DFT results

With PBEsol, we obtain for a neutral Si vacancy defect (Vac_Si) (site 1 of 4) in ordered Sn0.2Si0.8C (P3m1) (supercell size: 30 atoms) an average outward displacement of the defect's nearest neighbors of 0.344 Å and a maximum host-atom displacement of 0.403 Å.
With PBEsol, we obtain for a neutral Si-on-C antisite defect (Si_C) in Si7C (P-4m2) (supercell size: 32 atoms) an average outward displacement of the defect's nearest neighbors of 0.294 Å and a maximum host-atom displacement of 0.296 Å.